monoclinic MgVF6 [C2/m] (C2/m order with 56% unlike pairs) was studied in GGA-PBEsol, where its total magnetic moment per atom equals 0.12 μB per atom.

Zr3Ni4Si3Ge [Imm2] (-3% biaxial strain in the (001) plane, other dimensions held) was studied in GGA-PBEsol, where its near-Fermi-level density of states (DOS, window half-width ≈ 0.4 eV) equals 0.380 states/eV per atom, its energy relative to the unstrained structure equals 38.75 meV atom⁻¹ and its average in-plane normal stress (+ tensile, − compressive) equals -15.46 GPa.

hexagonal UFeAl [P-62m] was studied in r²SCAN (remark: doubtful), where its cell volume per atom equals 17.1 Å³/atom.

tetragonal CO2 [P4_2/mnm] was studied in rMS-RPBEl (remark: doubtful), where its directional harmonic mean hole mass ⟨1/m_h*⟩⁻¹ equals 3.223 m₀.

Within LDA, tetragonal Sc2Ag2Cu2CdIn [P-4m2] is found to have a cell volume per atom of 16.7 Å³/atom.

hexagonal RhCo3 [P-6m2] (on the lattice of FeCo3) was studied in HSE06, where its near-Fermi-level density of states (DOS, window half-width ≈ 0.2 eV) equals 0.405 states/eV per atom, its spin polarization near the Fermi level equals -33.04 % and its maximum atom-resolved spin moment equals 2.119 μB.

rhombohedral LiLa2FeO6 [R-3] was studied in WC (remark: not the ground state), where its maximum atom-resolved spin moment equals 2.284 μB.

Cs2AgAuTe2 [P-6m2] was studied in GGA-PBEsol, where its elastic stiffness coefficient c44 equals 11.79 GPa, its Poisson's ratio (Hill) equals 0.287, its polycrystalline P-wave velocity equals 2.760 km/s, its transverse wave speed c_T in a polycrystalline solid equals 1.509 km/s and its Debye temperature from elastic constants equals 152.1 K.